Simulation summary

| compound | space group | case | functional | V/N [Å^3/atom] |
|---|---|---|---|---|
| AlSScSe₃Zn | P1 | - | PBEsol | 25 |
| PdZn2 | Fm-3m | - | PBEsol | 17 |
| Cd₄SSe₂Te | Amm2 | - | BEEF-vdW | 31 |
| Au₅InP | P4/mmm | - | r²SCAN | 18 |
| CdHg₃Te₅Zn | R3m | - | AM05 | 34 |
| AgIn₃La₂ | P3m1 | at 6 GPa | PBEsol | 24 |
| Al₂CuNaO₄ | R-3m | 1 + 1 superlattice | PBEsol+U | 9 |
| Pd6CuAu2Zn3 | Cmmm | - | PET-OMat-S (machine-learned potential) | 15 |
| AgAsIn₂S₂ | I-4m2 | at 2 GPa | SOGGA11 | 27 |
| RhCu2Al | F-43m | - | r²SCAN | 13 |
| BCuPt₂ | P-3m1 | - | r²SCAN | 13 |
| Au₂BaGa₂Hf | P-6m2 | - | PET-OMat-S (machine-learned potential) | 23 |